Simulation summary

Q: What does hybrid DFT (HSE06) give for a slab model of the (110) surface of CuAuPd$_4$ (film thickness ~12 Å)?
A: The electron work function is 5.12 eV.

Task: estimate the DFT (r2SCAN) result for the (100) face of NbAs$_2$ (C2/m, monoclinic) (12.2 Å thick film).
Answer: electron work function 4.84 eV

Q: What does hybrid DFT (HSE06) give for the neutral point defect V$_{Si}$ (site 3 of 4) in Ge$_5$Si$_4$C (Cm, monoclinic) (periodic cell with 30 atoms)?
A: The N(E) within ~0.4 eV of E$_F$ is 0.228 states/eV per atom.

Q: What does DFT (LDA) give for the point defect Bi$_{Ge}$ (next to 4 Si) in ordered Sn$_{0.25}$Si$_{0.25}$Ge$_{0.5}$ (P-4m2, tetragonal) (1 in every 16 substituted)?
A: The energy of substitution is 1.04 eV.

Q: What does r2SCAN+SOC give for the point defect Nb$_{Ta}$ (site 1 of 2) in Ir$_3$Ta (R-3m, rhombohedral) (1 in every 12 substituted)?
A: The N(E) within ~0.4 eV of E$_F$ is 0.382 states/eV per atom.

Q: What does optB88-vdW give for CuTi$_2$H$_2$ (I4/mmm, tetragonal)?
A: The N(E) within ~0.2 eV of E$_F$ is 0.670 states/eV per atom.

Q: What does MACE-MPA-0 (machine-learned potential) give for the point defect P$_{S}$ in ZrS (P4/nmm, tetragonal) (1 in every 16 substituted)?
A: The energy of substitution is 0.42 eV.

Task: estimate the PET-OMat-S+D3(BJ) (machine-learned potential) result for the neutral point defect V$_{S}$ in Sn$_2$Hf$_3$S$_2$Se$_8$ (P-3m1, trigonal) (45-site supercell, all Δμ = 0 relative to the elemental phases).
Answer: defect formation energy 1.58 eV